First-principles data

periclase (magnesia), nearest-neighbor B<sub>Mg</sub>–Va<sub>Mg</sub> pair, charge 0, spin 1/2, about Cs symmetry, nucleus: Mg with 6 O at 2.00 to 2.23 Å, 2.23 Å from the atom with the most spin
functional: DD-PBE0 on HSE06 geometries
remark: HSE06, which gave the structure, may spread the hole too far
e²qQ/h for ²⁵Mg: 6.93 MHz
spin density integrated over the atom's Voronoi cell: 0.010 electrons